Simulation summary

In the lab, ZnGa2Te4 (defect chalcopyrite, I-4) shows a band gap of 1.35 eV (298 K, structure uncertain) and a band gap of 1.35 eV (298 K). the zinc gallium telluride ZnGa$_{2}$Te$_{4}$ [P-42m] was studied in hybrid DFT (HSE06), where its theoretical least direct gap equals 1.41 eV, its theoretical band gap with spin-orbit coupling equals 1.08 eV and its theoretical least direct gap with spin-orbit coupling equals 1.13 eV.
Within DFT (r2SCAN), the Mg-Ir-In compound MgIrIn$_{4}$ [I4/mcm] is found to have a plasma frequency of 3.90 eV, a rms Fermi velocity of 5.53 ×10⁵ m/s, a resistivity times mean free path of 19.4 ×10⁻¹⁶ Ω m², a lowest plasma frequency of 3.69 eV, a highest plasma frequency of 4.29 eV and a resistivity times mean free path along best axis of 16.8 ×10⁻¹⁶ Ω m².
Within hybrid DFT (HSE06), Hf3NbS8 [R-3m] is found to have a theoretical band gap of 0.00 eV.
Within DFT (r2SCAN), the neodymium tungsten oxide Nd$_{2}$WO$_{6}$ [P2$_{1}$2$_{1}$2$_{1}$] is found to have a mean Bader charge (Nd) of 2.27 e, a mean Bader charge (W) of 3.13 e and a mean Bader charge (O) of -1.28 e.
Within r²SCAN+rVV10 shifted to the HSE06 gap, C$_{3}$H$_{9}$N$_{3}$O$_{2}$ [P2$_{1}$2$_{1}$2$_{1}$] is found to have a refractive index at long wavelengths of 1.61, an electronic permittivity of 2.58, a refractive index at 589 nm of 1.62, a birefringence at long wavelengths of 0.188, a birefringence at 589 nm of 0.200 and a Abbe number of 52.
the thallium erbium thulium telluride Tl$_{3}$ErTm$_{2}$Te$_{6}$ [C2/m] was studied in r²SCAN+rVV10 (remark: 4f levels left out), where its theoretical band gap equals 0.76 eV.
Rb2CaVF6 [Fm-3m] was studied in r²SCAN + spin-orbit coupling, where its orbital moments (spins along c, V) equals -0.025 μB and its orbital moments (spins along a, V) equals -0.025 μB.
Within DFT (r2SCAN), the nickel antimonide Ni$_{3}$Sb [Pmmn] is found to have a width of hyperbolic range of 0.00 eV and a mean interband ε2 from 800 to 2500 nm of 26.
Li2BeH4 [P21/c] was studied in DFT (r2SCAN), where its elastic constant (C44) equals 24.1 GPa, its elastic constant (C55) equals 16.9 GPa, its elastic constant (C66) equals 14.8 GPa, its elastic constant (C15) equals 3.4 GPa, its elastic constant (C25) equals -3.5 GPa and its elastic constant (C35) equals 5.9 GPa.
Within r²SCAN+rVV10, Bi2Te [I41/amd] is found to have an absorption of a small sphere in water (400 to 700 nm) of 17 μm²/μm³ and an absorption of a small sphere in water (700 to 1350 nm) of 4.8 μm²/μm³.
Within DFT (r2SCAN), the Ba-Pt-Ga compound Ba$_{3}$Pt$_{3}$Ga [C2/m] is found to have an electrons per atom (filled shells, Ga 4p) of 2.4 and a band centre from the Fermi level (filled shells, Ga 4p) of -3.07 eV.
the sodium nickel neptunium oxide Na$_{2}$NiNpO$_{6}$ [I4/mmm] was studied in hybrid DFT (HSE06), where its theoretical band gap equals 1.89 eV.
Within DFT (r2SCAN), the Sc-Hf-In compound ScHf$_{2}$In$_{3}$ [P4/mmm] is found to have a net moment of 0.00 μB per atom.
the potassium cerium uranium telluride K$_{3}$CeU$_{3}$Te$_{8}$ [R-3m] was studied in r²SCAN+rVV10, where its net moment equals 0.60 μB per atom.
Within r²SCAN+rVV10, the 121Sb Mössbauer spectrum of Mn3Sb5O9I3 [P-1] is found to have a mean isomer shift against InSb of -3.92 mm/s.
Sn$_{2}$GeSe$_{3}$ [Immm] was studied in r²SCAN+rVV10, where its sunlight absorbed by an opaque piece equals 38 %, its daylight through a 10 nm film equals 8 %, its width of hyperbolic range equals 0.00 eV and its mean interband ε2 from 800 to 2500 nm equals 26.